DFT results

NH3 on F/Ir(211) at an F precoverage of 14.6 atoms/nm², 1.09 nm² cell by rev-vdW-DF2 (remark: the layer has a lower arrangement that the search missed) => closest N(ads)–Ir(surf) contact 2.11 angstrom, internal N-H bond length of the adsorbate 1.03 angstrom